formula  system  method  remark  ΔE_mix vs. isostructural 2D TiSSe and 2D ZrSSe [meV per atom]
Zr3TiS4Se4  sheet  HSE03  doubtful: it includes the strain energy of another functional's geometry  14.01
ZrTi3S4Se4  sheet  r2SCAN  doubtful: it includes the strain energy of another functional's geometry  19.72